Compound & Case & Theory & Remark & Result \\
\hline
amorphous oxide of Ga and Zn in the atomic ratio 1:2 & Zn atom (bonded to 4 O; 3.78 Å from the defect) at an O vacancy (charge 0; the missing O was bonded to 4 Zn; nearest metals Zn at 1.7 Å, Zn at 1.8 Å, Zn at 2.0 Å, Zn at 3.1 Å and Zn at 3.3 Å) & DFT-r2SCAN & such values missed their lab check; a learned potential made the glass & ⁶⁷Zn C_Q 19.7 MHz; asymmetry η$_{Q}$ of the quadrupole coupling tensor 0.66 \\
AlN (aluminum nitride) & gallium–nitrogen defect pair ($\mathrm{Ga_{Al}}$–$\mathrm{N_{i}}$), charge +2, spin 1/2, about C1 symmetry, nucleus: Al with 4 N at 1.83 to 2.00 Å, 2.48 Å from the atom with the most spin & DD-PBE0 on HSE06 geometries & - & ²⁷Al quadrupolar coupling constant 21.6 MHz; net spin within the atom's Voronoi cell 0.020 electrons \\